First-principles data

When the (100) facet of LiSc₄O₅ (lithium scandium oxide) (space group I4/m, tetragonal) is calculated with r2SCAN meta-GGA, the surface energy is 1.49 J/m².
When a CsCl-type AuZn(111) slab is calculated with r2SCAN meta-GGA, the surface energy is 0.95 J/m².
When the (103) surface of CePd2Sn2 (space group P21/m) is calculated with r2SCAN meta-GGA, the surface energy is 0.99 J/m².
When a pyrochlore Y₂Hf₂O₇(331) slab (space group Fd3̄m, cubic) is calculated with r2SCAN meta-GGA, the surface energy is 1.31 J/m².
We ran r2SCAN meta-GGA on the (001) facet of Ti-Nb-Zn compound Ti₂NbZn (space group I4/mmm, tetragonal) and found that its surface energy is 1.91 J/m².
When the (110) surface of NbNiAl (space group Imma) is calculated with r2SCAN meta-GGA, the surface energy is 2.51 J/m².
When an α'-Sr₂SiO₄(013) slab (space group Pnma, orthorhombic) is calculated with r2SCAN meta-GGA, the surface energy is 0.99 J/m².
When the (100) facet of NaGaTe₂ (sodium gallium telluride) (space group I4/mcm, tetragonal) is calculated with r2SCAN+rVV10, the surface energy is 0.29 J/m².
When an alpha-quartz SiO₂(011̄1) slab (space group P3₂21, trigonal) is calculated with r2SCAN+rVV10, the surface energy is 1.37 J/m². As measured, SiO2 (quartz, P3121) has a mean surface energy of 0.78 J/m² (powder).
When the (010) facet of Zr-Ni-Zn compound ZrNiZn₄ (space group Cmcm, orthorhombic) (no spin) is calculated with r2SCAN meta-GGA, the surface energy is 1.51 J/m².
When the (0001) facet of Mg₄V₂O₉ (magnesium vanadium oxide) (space group P3̄c1, trigonal) is calculated with r2SCAN+U, the surface energy is 1.00 J/m².
When the (05-54) surface of Ti6GeN (space group R-3m) is calculated with r2SCAN meta-GGA, the surface energy is 2.21 J/m².